| crystal | symmetry | method | calculated smallest direct gap [eV] | ρ_calc [g/cc] |
|---|---|---|---|---|
| Sr3VHO4 | Pmmm | r2SCANh | 2.48 | 5.02 |